fluorinated monoclinic HfO₂(001) with a bridging F density of 7.6 nm⁻², after HF adsorption at 5.7 nm⁻², 1.05 nm² cell | r2SCAN+rVV10 (remark: a rebuilt layer, which a real surface needn't reach; from a provisional projection; the starting surface has a lower form) | mean ICOHP before surface modification of the Hf–F and Hf–O backbonds that stay unbroken (surface Hf that binds 1 of the added F atoms): -4.71 eV | post-modification mean ICOHP of intact back-bonds to F and O at surface Hf sites with 1 added F: -4.20 eV